r2SCAN-L gives WRh3 (space group P63/mmc) (remark: doubtful: the average over energy may be far from the value at the Fermi level itself, and can even change the other way) a density of states N(E) averaged over approximately E$_{F}$ ± 0.4 eV of 0.725 states/eV per atom. r²SCAN predicts that a neutral vacant vanadium site (Va$_{\mathrm{V}}$) (site 2 of 2) in tetragonal V$_{5}$RuSi$_{2}$ (space group P$\bar{4}$m2, No. 115) (calculated in a cell of 32 atoms) has a mean outward displacement of first-shell atoms from the defect site of 0.001 Å and a maximum host-atom displacement of 0.140 Å. WC gives monoclinic Cd$_{2}$Sn$_{2}$PAs$_{3}$ (space group C2, No. 5) a formation enthalpy of -0.08 eV atom⁻¹. r²SCAN gives a neutral vacant Mo site (VMo) in tetragonal Ti$_{2}$MoAl (space group P4/mmm, No. 123) (relative to the pure elements, supercell of 32 atoms) a defect formation enthalpy ΔH$_{f}$ of 2.62 eV.